Calculated properties

[HSE06+D3] CdBeS2 (Pna21): theoretical band-gap energy = 3.74 eV
[DFT (r2SCAN)] Sr5Pb3 (I4/mcm): theoretical band-gap energy = 0.00 eV
[hybrid DFT (HSE06)] Ag2CdSiSe4 (Pmn21): theoretical band-gap energy = 1.45 eV
[hybrid DFT (HSE06)] AgZnGaSe3 (Cm): theoretical band-gap energy = 1.10 eV
[hybrid DFT (HSE06)] Mg4HgS5 (I-4): theoretical band-gap energy = 3.43 eV
[DFT (r2SCAN)] YPdGe (Imm2): theoretical band-gap energy = 0.00 eV
[DFT (r2SCAN)] TmCoGe (Pnma) (remark: 4f levels left out): theoretical band-gap energy = 0.00 eV
[hybrid DFT (HSE06)] Ba2(O2)F2 (C2/m): theoretical band-gap energy = 5.03 eV
[DFT (r2SCAN)] Dy3TaO7 (C2221) (remark: 4f levels left out): theoretical band-gap energy = 4.02 eV
[hybrid DFT (HSE06)] Tl2CdTe2 (Ibam): theoretical band-gap energy = 1.38 eV
[DFT (r2SCAN)] Hf3Os3GeSb2 (P-62m): theoretical band-gap energy = 0.00 eV
[HSE06+D3] Te2SO7 (Pmn21): theoretical band-gap energy = 5.02 eV
[hybrid DFT (HSE06)] PtAsS (Pca21): theoretical band-gap energy = 0.00 eV
[hybrid DFT (HSE06)] Sr24MgIr7O48 (P-1): theoretical band-gap energy = 0.20 eV
[hybrid DFT (HSE06)] příbramite (CuSbSe2) (Pnma): theoretical band-gap energy = 1.23 eV [lab value: band gap = 1.09 eV]
[hybrid DFT (HSE06)] K2ZnTiO4 (Pca21): theoretical band-gap energy = 5.38 eV